Computed values

LDA gives Mo$_{2}$AsP (Pmm2) a density of states within about 0.4 eV of the Fermi energy of 0.459 states/eV per atom.
HSEsol predicts that TaW3Se8 (P-6m2) has a density of states within about 0.4 eV of the Fermi energy of 0.152 states/eV per atom.
r2SCAN predicts that HfZrPt$_{12}$In$_{2}$ (I4/mmm) has a density of states within about 0.4 eV of the Fermi energy of 0.466 states/eV per atom.
PBEsol gives Au$_{4}$SnGeSb$_{2}$ (P2/m) a density of states within about 0.4 eV of the Fermi energy of 0.408 states/eV per atom.
LDA gives PbSi$_{2}$ (P3m1) a density of states within about 0.4 eV of the Fermi energy of 0.143 states/eV per atom.
SCAN+rVV10 predicts that AlWMo$_{2}$Co$_{12}$ (P-6m2) (remark: doubtful: a missing or small moment may come from starting with too little spin, or none) has a density of states within about 0.4 eV of the Fermi energy of 0.883 states/eV per atom.
N12 predicts that LaAg$_{2}$AlPb (I4mm) (I4mm-type order, 100% pairs of dissimilar atoms) has a density of states within about 0.4 eV of the Fermi energy of 0.487 states/eV per atom.
vdW-DF-C09 gives Ti$_{2}$NbNi$_{3}$Cu$_{3}$Al$_{3}$ (Imm2) (under 15 GPa) a density of states within about 0.4 eV of the Fermi energy of 0.348 states/eV per atom.
optB88-vdW predicts that Nb3TiSi2Sn2 (P3m1) has a density of states within about 0.4 eV of the Fermi energy of 0.534 states/eV per atom.
PBEsol gives silver indium selenide (AgInSe$_{2}$) (Pmn2$_{1}$) a density of states within about 0.4 eV of the Fermi energy of 0.100 states/eV per atom and a ΔE relative to the I-42d configuration of 58.54 meV/atom.
r2SCAN gives Sc$_{5}$Pb$_{3}$ (P6$_{3}$/mcm) a density of states within about 0.4 eV of the Fermi energy of 0.681 states/eV per atom.
PBEsol gives Nb$_{10}$PdPt (C2/m) a density of states within about 0.4 eV of the Fermi energy of 0.905 states/eV per atom, a Voigt–Reuss–Hill shear modulus of 70.85 GPa, a Hill-averaged Young's modulus of 190.1 GPa, a VRH Poisson's ratio of 0.342, a longitudinal sound velocity v$_{l}$ (polycrystalline) of 5.418 km s⁻¹ and a polycrystalline transverse sound velocity of 2.658 km s⁻¹.
PBEsol gives Cr$_{5}$Ge$_{3}$C (P6$_{3}$/mcm) (uniaxial [0001] strain of -1.2%) a density of states within about 0.4 eV of the Fermi energy of 0.959 states/eV per atom, a spin polarization near the Fermi level of -2.24 %, a max. atomic spin moment m$_{s}$ of 0.770 Bohr magnetons, an E$_{strained}$ − E$_{unstrained}$ of 1.533 meV/atom and a uniaxial stress (+ tensile, − compressive) of -3.088 GPa.
HSE06 gives MnPbSb$_{2}$O$_{8}$ (Cmmm) (in the MnSnSb$_{2}$O$_{8}$ lattice) a density of states within about 0.4 eV of the Fermi energy of 0.110 states/eV per atom, a spin polarization near the Fermi level of 97.77 % and a max. atomic spin moment m$_{s}$ of 4.340 Bohr magnetons.
OFR2 gives CoAg$_{2}$Ni$_{6}$Cu$_{6}$ (Fmm2) a density of states within about 0.4 eV of the Fermi energy of 0.858 states/eV per atom, a spin polarization near the Fermi level of -53.03 % and a max. atomic spin moment m$_{s}$ of 1.792 Bohr magnetons.
optPBE-vdW gives Nb$_{2}$Ni (Fmmm) (atomic ordering with Fmm2 symmetry) a density of states within about 0.4 eV of the Fermi energy of 0.901 states/eV per atom and a ΔE relative to the Fmmm configuration of 0.000 meV/atom.
r2SCAN predicts that Fe5Al6 (Immm) (-0.5% biaxial strain in the (010) plane) has a density of states within about 0.4 eV of the Fermi energy of 0.647 states/eV per atom, a spin polarization near the Fermi level of -40.80 % and a max. atomic spin moment m$_{s}$ of 2.179 Bohr magnetons.
rev-vdW-DF2 predicts that HfZr$_{2}$Pt$_{4}$Ge$_{4}$ (Immm) (remark: doubtful: the average over energy may be far from the value at the Fermi level itself, and can even change the other way) has a density of states within about 0.4 eV of the Fermi energy of 0.365 states/eV per atom.
WC predicts that Ag$_{5}$Pd$_{5}$Sn$_{2}$ (Pmm2) (Pmm2-type order, 58% pairs of dissimilar atoms) has a density of states within about 0.4 eV of the Fermi energy of 0.360 states/eV per atom.
PBEsol+SOC gives LaCeCu$_{2}$Ge$_{2}$ (P-6m2) a density of states within about 0.4 eV of the Fermi energy of 1.592 states/eV per atom, a max. atomic spin moment m$_{s}$ of 0.554 Bohr magnetons and a maximum absolute m$_{orb}$ over all atomic sites of 0.337 Bohr magnetons.
HSE06 predicts that Mo$_{2}$Zr$_{2}$S$_{5}$Te$_{3}$ (P3m1) has a density of states within about 0.4 eV of the Fermi energy of 0.303 states/eV per atom.
r2SCAN+D3(BJ) predicts that ZrMo$_{3}$S$_{6}$Te$_{2}$ (P3m1) has a density of states within about 0.4 eV of the Fermi energy of 0.204 states/eV per atom.
r2SCAN predicts that CoCuAgAl$_{3}$ (I4/mmm) has a density of states within about 0.4 eV of the Fermi energy of 0.371 states/eV per atom.
SCAN predicts that FeCoNi$_{6}$B$_{4}$ (Amm2) (under 12 GPa) has a density of states within about 0.4 eV of the Fermi energy of 0.610 states/eV per atom, a spin polarization near the Fermi level of -27.30 % and a max. atomic spin moment m$_{s}$ of 2.589 Bohr magnetons.
r2SCAN+rVV10 predicts that Hf$_{4}$SnS$_{8}$Te$_{2}$ (P3m1) has a density of states within about 0.4 eV of the Fermi energy of 0.221 states/eV per atom, a Voigt–Reuss–Hill shear modulus of 21.11 GPa, a Hill-averaged Young's modulus of 52.56 GPa, a second-order elastic constant C$_{11}$ of 119.7 GPa, a second-order elastic constant C$_{12}$ of 27.45 GPa and a second-order elastic constant C$_{13}$ of 9.21 GPa.
mBEEF gives SnZr3Se6Te2 (P3m1) (at 4.5 GPa) a density of states within about 0.4 eV of the Fermi energy of 0.212 states/eV per atom.
r2SCAN predicts that Au$_{8}$Ba$_{2}$Bi$_{3}$As (Pm) has a density of states within about 0.4 eV of the Fermi energy of 0.264 states/eV per atom.
r2SCAN+SOC gives Zr$_{3}$TiSb$_{4}$ (P-3m1) a density of states within about 0.4 eV of the Fermi energy of 0.561 states/eV per atom.
r2SCAN predicts that Ni$_{2}$In (Pnma) (uniaxial [001] strain of +1.5%) has a density of states within about 0.4 eV of the Fermi energy of 0.752 states/eV per atom, an E$_{strained}$ − E$_{unstrained}$ of 1.313 meV/atom and a uniaxial stress (+ tensile, − compressive) of 2.151 GPa.
vdW-DF-C09 predicts that Cu$_{3}$CdHfO$_{6}$ (R3m) has a density of states within about 0.4 eV of the Fermi energy of 0.907 states/eV per atom and a max. atomic spin moment m$_{s}$ of 0.001 Bohr magnetons.
PBEsol gives Zn$_{2}$Co (C2/m) (remark: doubtful: it relaxed to a cell whose proportions differ from the given one's by over 8%) a density of states within about 0.4 eV of the Fermi energy of 0.820 states/eV per atom.
PBEsol gives Ta$_{4}$Cr$_{3}$C$_{7}$ (R3) (up-up-down magnetic order) a density of states within about 0.4 eV of the Fermi energy of 0.511 states/eV per atom, a spin polarization near the Fermi level of 1.35 %, a max. atomic spin moment m$_{s}$ of 1.488 Bohr magnetons and an energy relative to the ferromagnetically initialized state of 10.29 meV per Cr atom.